Calculated properties

amorphous Al65La20Hf9Zr6 oxide
functional: r2SCAN
remark: a learned potential made the glass
static dielectric constant: 14.783

amorphous In–Hf–Sn–O (23 at.% In, 11.2 at.% Hf, 3 at.% Sn and 62.8 at.% O)
functional: r2SCAN+rVV10
remark: a learned potential made the glass
Cahill-Pohl minimum thermal conductivity at 300 K: 0.89 W/(m K)
Cahill-Pohl minimum thermal conductivity at high temperature: 0.99 W/(m K)
longitudinal speed of sound: 4.93 km/s
transverse speed of sound: 2.48 km/s

amorphous GeTeSe (atomic ratio Ge:Te:Se = 34:23:43)
functional: r2SCAN+rVV10
remark: a learned potential made the glass
harmonic heat capacity (500 K): 0.278 J/(g K)
harmonic heat capacity (600 K): 0.280 J/(g K)

amorphous In–Hf–O (27.3 at.% In, 10.6 at.% Hf and 62.1 at.% O)
functional: r2SCAN+rVV10
remark: a learned potential made the glass; this method failed its lab check; its conductivities tend to be low
Allen-Feldman thermal conductivity (600 K): 0.937 W/(m K)